V4O2H7F in P1, No. 1 by HISS -> maximum spin magnetic moment on a single atom 1.540 Bohr magnetons
B2 PdAl in Pm-3m, No. 221, sodium-for-palladium substitution (Na_Pd), 1 in 16 by LDA+SOC -> energy of substitution 2.75 eV
geikielite (magnesium titanium trioxide), gold-for-magnesium substitution (Au_Mg), 1 in 8 by r2SCAN meta-GGA -> a-axis length 5.095 Å, unit-cell edge length c 14.03 Å, ⟨dNN⟩ (dopant site, 6-fold coordination) 2.256 Å, ΔV_atom/V_atom 2.280 %
Mn3Ga in P2_1/m, No. 11, indium-for-gallium substitution (In_Ga), 1 in 8 by MACE-MPA-0 (machine-learned potential) (remark: doubtful) -> energy of substitution 1.30 eV